Simulation summary

Calculations on a 2D sheet of Ga2SeS (in-plane strain: +1%, biaxial) with LDA yield an electron effective mass m* of 0.18 m0. With RPBE, we obtain for MgZnO2 (P3m1) ((0001)-plane biaxial strain: +2.4%) an E_strained − E_unstrained of 7.288 meV atom⁻¹ and an average in-plane stress (σxx + σyy)/2 (tensile > 0) of 3.367 GPa. With GGA-PBE, we obtain for ZrTiO4 (zirconium titanate) (C2) a V/N of 27 Å³/atom. Calculations on IrSe2 (iridium diselenide) (P-3m1) ((0001)-plane biaxial strain: -1.2%) with LDA yield an electronic DOS g(EF) of 0.591 states/eV per atom, an average band velocity magnitude at EF of 4.723 10⁵ m/s, an E_strained − E_unstrained of 4.222 meV atom⁻¹ and an average in-plane stress (σxx + σyy)/2 (tensile > 0) of -2.853 GPa. With PET-OMAD-S (machine-learned potential), we obtain for RbKBrI (P4/mmm) ((001)-plane biaxial strain: +1.2%) a V/N of 43 Å³/atom. Calculations on Mg6As3Bi (R-3m) (+0.75% biaxial strain in the (0001) plane) with GGA-PBE yield an electronic density of states near the Fermi level (within about 0.2 eV) of 0.210 states/eV per atom. Calculations on Mn2Te3 (R-3c) ((0001)-plane biaxial strain: +1.6%) with GGA-PBEsol (remark: doubtful) yield a lattice parameter c of 17.02 angstrom, a longest Te bond length in the first coordination shell of 2.662 angstrom and an ε⊥ (normal to the (0001) plane) of -1.057 %. With PBE+D3, we obtain for Li2PbSn (P4/mmm) a V/N of 21 Å³/atom.